{"formula": "CaCo2As2", "sg": "P4/nmm", "case": "(100) surface, 8.1 Å film", "xc": "optPBE-vdW", "magnetic moment [μ_B/atom]": 0.0}